First-principles data

Q: What does rev-vdW-DF2 give for S2 Se4 Ti2 W1 [P3m1, trigonal] (-2% biaxial strain parallel to (0001))?
A: The calculated band gap is 0.00 eV.

Q: What does DFT-HSE06 give for orthorhombic GeS (+5.4% [100]/[010] shear strain)?
A: The calculated band gap is 1.68 eV.
When unstrained GeS (Pnma) is measured, the band gap is 1.6 eV.

Task: estimate the DFT-r2SCAN result for As1 Cd1 Cu1 Ge2 P3 [P1, triclinic].
Answer: calculated band gap 0.00 eV

Q: What does HSE06+D3(BJ) give for C3H20N4O10 [Fmm2, orthorhombic] (at 2 GPa)?
A: The calculated band gap is 6.91 eV.

Q: What does HISS give for Sr6LiMgIn4 [C2/m] (-1.5% uniaxial strain along [100], other dimensions held)?
A: The calculated band gap is 0.00 eV.

Task: estimate the DFT-PBEsol result for SiTe2 [Pa-3] (-0.8% uniaxial strain along [111]).
Answer: calculated band gap 0.00 eV

Q: What does HSE06@PBE give for a 2D sheet of S2 Sb2 Se1?
A: The calculated band gap is 1.57 eV.

Task: estimate the AK13 result for Ba3VN3 [Cmcm].
Answer: calculated band gap 0.82 eV